Computed values

dolomite-type BaTi(BO3)2 (R-3); HSE06; calculated Eg^dir: 4.24 eV